First-principles data

indium gallium selenide (InGaSe3) in C2/m was studied in r2SCAN+rVV10, where its Ga–Se nearest-neighbor distance equals 2.36 Å and its In–Se nearest-neighbor distance equals 2.64 Å. Within r2SCAN+rVV10, Ca3TeS2 in Immm is found to have a formation energy relative to the convex hull of 65 meV/atom, a cohesive energy (E_coh) of 4.78 eV atom⁻¹, a density of 3.34 g/cc and a DFT+SOC formation energy of -2.231 eV atom⁻¹. intermetallic LaNi4Pt in Cmmm was studied in DFT (r2SCAN), where its distance between nearest nickel atoms equals 2.42 Å, its Ni–Pt nearest-neighbor distance equals 2.58 Å and its La–Ni nearest-neighbor distance equals 2.88 Å. Within DFT (r2SCAN), calcium lanthanum palladium germanide (CaLaPd4Ge2) in P-6m2 is found to have a ħω_p of 5.48 eV, a root-mean-square Fermi velocity of 6.61 ×10⁵ m/s, a resistivity–mean free path product (ρλ) of 11.8 ×10⁻¹⁶ Ω m², a minimum plasma frequency of 2.35 eV, a plasma frequency along the direction where it is highest of 6.51 eV and an electrical resistivity times electron mean free path (ρ·λ) for transport along the best axis of 8.65 ×10⁻¹⁶ Ω m². Within DFT (r2SCAN), intermetallic Au5Al2 in C2/c (remark: metallic, and in good metals electrons carry most of the heat) is found to have a B/G ratio of 4.85, a speed of sound (longitudinal) of 3.37 km s⁻¹, a vt of 1.36 km s⁻¹, an average elastic wave velocity vm of 1.54 km s⁻¹, a θD of 177 K and a κph,min of 0.51 W/(m K). Within r2SCAN shifted to the HSE06 gap, Er2ZrS5 in Pnma (remark: 4f levels left out) is found to have a calculated blueshift of the absorption onset from the bandgap of 0.45 eV, a direct absorption onset at α = 10 μm⁻¹ of 3.03 eV, an α_dir(589 nm) of 0.049 per μm and a theoretical maximum power conversion efficiency of a 0.5 μm thick solar cell from direct absorption of 10.5 %. Within r2SCAN+rVV10 shifted to the HSE06 gap, C21H12ClN3O in P-1 is found to have a direct absorption onset at α = 1 μm⁻¹ of 3.10 eV, a calculated blueshift of the absorption onset from the bandgap of 0.04 eV, a direct absorption onset at α = 10 μm⁻¹ of 3.21 eV, an α_dir(589 nm) of 0.00 per μm and a theoretical maximum power conversion efficiency of a 0.5 μm thick solar cell from direct absorption of 3.3 %. Within hybrid DFT (HSE06), lithium technetium oxide (Li3Tc2O6) in C2/m is found to have a magnitude of the largest Tc magnetic moment within atomic spheres of 1.00 Bohr magnetons.